Calculated properties

When the orthorhombic Ti4GaN2 (001) surface (Cmcm) is calculated with r²SCAN, the surface energy is 2.21 J m-2.
When the orthorhombic CsZnAuSe2 (010) surface (Cmme) is calculated with r²SCAN, the surface energy is 0.21 J m-2.